DFT results

Within r²SCAN, Si_In-V_O in cubic indium oxide (charge +3, on the In site with 6 O at 2.13 to 2.23 Å, atom: O with 1 Si at 1.66 Å and 3 In at 2.38 to 2.43 Å, 1.7 Å from the defect) is found to have a net Bader charge on O in the ground state of -1.50 e and a Bader charge difference Δq of O (defective minus pristine crystal) of -0.21 e.
Al_Si-As_Si in α-quartz silica (space group P3221) (charge 0, atom: O with 1 As at 1.64 Å and 1 Al at 1.81 Å, 1.6 Å from the defect) was studied in r²SCAN, where its net Bader charge on O in the ground state equals -1.25 e and its Bader charge difference Δq of O (defective minus pristine crystal) equals 0.37 e.
A surface O atom (bonded to H and Zr; accepting an H bond from O; 0.8 Å above the adsorbate-free surface's top heavy atom) beside intact adsorbed iPrOH on hydroxylated (-111) face of monoclinic-phase ZrO2 bearing 4.5 bridging OH groups per square nanometer (coverage 0.75 per nm²) was studied in r²SCAN on r²SCAN+rVV10 geometries (remark: a bond of the surface opens), where its net Bader charge of the oxygen atom in the ground state equals -1.32 e and its Bader charge on O in the core-hole state, including the charge of the hole equals -0.81 e.
A surface O atom (bonded to 3 Hf, and to Zn of the adsorbate; 0.6 Å below the adsorbate-free surface's top heavy atom) beside intact adsorbed ZnEt2 on bare, unpassivated (-111) surface of the monoclinic polymorph of HfO2 (coverage 0.76 per nm²) was studied in r²SCAN on r²SCAN+rVV10 geometries, where its net Bader charge of the oxygen atom in the ground state equals -1.35 e and its Bader charge on O in the core-hole state, including the charge of the hole equals -0.83 e.